At the CHGNet 0.3.0 (machine-learned potential) level, L12 Ni₃Ge (-3% biaxial strain in the (111) plane) (remark: without LO-TO splitting) shows a top zone-centre optical mode of 242 cm-1.